{"compound": "HfZrCSb(11-20) slab", "space_group": "P-3m1", "system": "6.8 Å film", "method": "PBEsol", "E_vac − EF [eV]": 3.9}
{"compound": "Sc2Ti2CBi2", "system": "(001) film, about 15 Å thick (on the ordered crystal's own axes), with Hf for the outermost Sc", "method": "PBEsol", "remark": "doubtful", "E_vac − EF [eV]": 3.5}
{"compound": "Au3Ag3In2", "space_group": "P3m1", "system": "(11-20) surface, 7.4 Å film", "method": "PBEsol", "E_vac − EF [eV]": 4.4}
{"compound": "Fe5Ni6Ge", "system": "(001) film, about 10 Å thick (on the ordered crystal's own axes), with Mn for the outermost Fe", "method": "PBEsol", "E_vac − EF [eV]": 4.5}
{"compound": "HfZrTiS6", "system": "Cl_S defect (next to 2 Hf and 1 Zr) in a sheet, 8.33% Cl", "method": "TM", "remark": "doubtful", "E_vac − EF [eV]": 5.3}
{"compound": "Ti2TaMo3(110) slab", "space_group": "P4mm", "system": "8.9 Å film", "method": "BEEF-vdW", "E_vac − EF [eV]": 4.7}
{"compound": "Sc5GeS5", "system": "(100) film, about 11 Å thick (on the ordered crystal's own axes)", "method": "r²SCAN-L", "E_vac − EF [eV]": 3.6}
{"compound": "NbCoB2(010) slab", "space_group": "Pnma", "system": "7.9 Å film", "method": "rMS-RPBEl", "E_vac − EF [eV]": 4.3}